[WC] Lu2Si2O7 (space group C2/m), at 3 GPa: electron effective mass m* = 0.48 m0
[r2SCAN+D3(BJ)] Mo3SSe5 (space group No. 8), under biaxial strain of +0.75% in the (001) plane (remark: doubtful): electron effective mass m* = 0.64 m0
[TPSS] SnC (tin carbide) (space group No. 186), under uniaxial strain of +1.6% in the [11-20] direction, other dimensions fixed: electron effective mass m* = 0.06 m0
[SOGGA11] Sr3V2O8 (strontium orthovanadate) (space group No. 5), under biaxial strain of -1.6% in the (001) plane (remark: doubtful): electron effective mass m* = 2.47 m0
[rev-vdW-DF2] Al3Ga5Se5S3 (space group No. 156), P = 1.5 GPa: electron effective mass m* = 0.48 m0
[r2SCAN+rVV10] C18H12N4 (space group P-1), +1.5% biaxial strain in the (001) plane: electron effective mass m* = 1.69 m0
[LDA] Rn (space group Fm-3m): electron effective mass m* = 0.36 m0
[PBEsol] ZnBa3As2O (space group No. 123), P = 0.5 GPa (remark: doubtful: the gap is so narrow that the bands may be inverted): electron effective mass m* = 0.40 m0
[r2SCAN+D3(BJ)] C10H12P2O4 (space group No. 2): electron effective mass m* = 1.55 m0
[r2SCAN+D3(BJ)] CH7N7O4 (space group No. 7) (remark: doubtful): electron effective mass m* = 6.59 m0
[HISS] CS2 (space group P42/mnm): electron effective mass m* = 1.49 m0
[r2SCAN] Sn2ZnO5 (space group No. 15): electron effective mass m* = 0.26 m0
[PBEsol+U] HgF2 (mercury(II) fluoride) (space group No. 136): electron effective mass m* = 0.44 m0
[r2SCAN] wurtz-stannite copper zinc silicon sulfide, under uniaxial strain of +4.5% in the [010] direction: electron effective mass m* = 0.24 m0
[HSE06] CrLaH6 (space group No. 166) (remark: not the ground state): electron effective mass m* = 0.42 m0
[PBEsol+U] Cr2CdGeO6 (space group No. 146): electron effective mass m* = 1.42 m0
[rVV10] C18H14N2S4 (space group No. 14), under biaxial strain of +1% in the (100) plane (remark: doubtful): electron effective mass m* = 3.02 m0
[BLYP] CdNaCO3F (space group No. 187): electron effective mass m* = 0.42 m0
[r2SCAN] Bi2NiRuTi2 (space group No. 122), under biaxial strain of -0.8% in the (001) plane: electron effective mass m* = 0.92 m0
[rVV10] CB4Cl6O (space group R3m) (remark: doubtful: the result may have an error that comes from the set-up or the analysis): electron effective mass m* = 2.14 m0
[HSE06] Cs3ScF6 (cesium hexafluoroscandate) (space group No. 225): electron effective mass m* = 0.46 m0
[r2SCAN+D4] InSH (space group No. 6): electron effective mass m* = 0.33 m0
[r2SCAN+D3(BJ)] InLuO3 (space group No. 36): electron effective mass m* = 0.32 m0
[PBEsol] HgCdMg2SeTe3 (space group No. 6): electron effective mass m* = 0.11 m0
[mTASK] C22H12O2 (space group No. 1): electron effective mass m* = 2.46 m0
[rVV10] C6H18N8O6Se2 (space group P-1): electron effective mass m* = 2.16 m0
[r2SCAN] LiAlSnSe4 (space group I-4) (remark: doubtful): electron effective mass m* = 0.32 m0
[N12] orthorhombic tridymite (SiO2) (space group C2221), +3.6% shear strain between [001] and [100]: electron effective mass m* = 0.62 m0 [measured: SiO2 (amorphous): electron mass 0.5 m_e (film, tunnelling effective mass, thermally grown thin oxide, Fowler-Nordheim tunnelling)]
[PBEsol] BeNaKGeBr6 (space group No. 146), with the lattice vectors of KNaBeGeCl6: electron effective mass m* = 0.68 m0
[LAK] BaSiN2 (space group I-42d): electron effective mass m* = 0.80 m0
[mBJ] wolframite InTaO4 (space group P2/c), +2% biaxial strain in the (010) plane: electron effective mass m* = 1.23 m0
[mBJ] SnGe2SiO8 (space group No. 65), under uniaxial strain of +0.8% in the [010] direction: electron effective mass m* = 0.32 m0